Simulation summary

With DFT (r²SCAN), we obtain for Cd2CoO4 (Fddd) (start: r²SCAN) a band gap of the r2SCAN starting point for G0W0 of 0.87 eV.